According to r2SCAN, the (110) surface of Rb3AsS4 [I-43m] (remark: may be polar) has a specific surface energy of 0.61 J/m2.

According to r2SCAN, the Co3Al2B2 (061) surface [Cmmm] has a specific surface energy of 1.78 J/m2.

At the r2SCAN level, the Ni3Rh4 (103) surface [I4/mmm] shows a specific surface energy of 2.27 J/m2.

According to r2SCAN, the HfVMo (013) surface [Imma] has a specific surface energy of 2.63 J/m2.

According to r²SCAN+U, the (100) surface of Bi2FeGaO6 [Pc] has a specific surface energy of 0.71 J/m2.

According to r2SCAN, the (310) surface of NaMn3V4O12 [Im-3] has a specific surface energy of 1.29 J/m2.

At the r2SCAN level, the C15 ThMg2 (211) surface shows a specific surface energy of 1.05 J/m2.

According to r2SCAN, the Ta3Al2Si4 (13-1) surface [C2] has a specific surface energy of 2.08 J/m2.